Simulation summary

sphalerite-structure AlN:(Be,Hf) with 4.17 at.% Be and 4.17 at.% Hf relative to all cations, stress-free, one quasi-random Al44Be2Hf2N48 cell | HSE06 on r2SCAN+rVV10 geometries (remark: this method missed its lab check) | calculated band gap Eg (counting any defect levels) 3.84 eV
non-crystalline SiO2 with 4.1 surface OH groups per square nanometer, reaction O-H* + AlMe2(OiPr) → O-AlMe(OiPr)* + CH4 (AlMe2(OiPr) = isopropoxodimethylaluminium) at a full inhibitor layer of acetic acid (bound by AcOH + OH* → C2H3O2* + H2O; 3.4 per nm²), 1.45 nm² cell | rev-vdW-DF2//r2SCAN+rVV10 (remark: not checked against measurements; one patch of a glass that a learned potential made; the slab has a lower form) | ΔEr for forming the adsorbed products from the non-interacting reactants -2.37 eV
surface decomposition of SiF3N(CH3)2* to SiF2N(CH3)2* + F* on the Si termination of TiSi2(111) in the C54 phase | harmonic transition-state theory on r2SCAN+rVV10//rev-vdW-DF2 (remark: the same calculation in rev-vdW-DF2 missed its lab check on barriers; the saddle is mainly another motion than the bond's breaking) | 200 °C forward rate constant, log10(k/s⁻¹) 2.3 | 300 °C forward rate constant, log10(k/s⁻¹) 3.8 | 400 °C forward rate constant, log10(k/s⁻¹) 4.9 | log10 of the reverse reaction rate per site in s⁻¹ at unit coverages and 300 °C 2.4 | log10 of the reaction probability per incident gas molecule at 300 °C -8.8
amorphous Ga-Zn oxide (Ga:Zn = 5:1), nearest metal to an H on metal at interstitial H (charge -1) | HSE06 ΔSCF on r2SCAN geometries (remark: not checked against measurements; a learned potential made the glass; some sites include a lasting rearrangement of the glass; most sites probably have a lower form) | intersite spread in the chemical shift of the Ga 2p photoelectron binding energy (1σ, restricted to the 7 sites where that atom is Ga) 0.28 eV